DFT results

α-cristobalite SiO2(101) with 4.9 single silanols per nm², band of the twist of CH2 bonded to C and N (2 modes per cell) at the reacting site after the step O-H* + SiMe3(NEt2) → O-SiMe2(NEt2)* + CH4, 1.6 nm² cell by DFT (PBEsol) (remark: such values missed their lab check in r2SCAN+rVV10; the product may have lower forms) → harmonic wavenumber (intensity-weighted mean) 1274 cm-1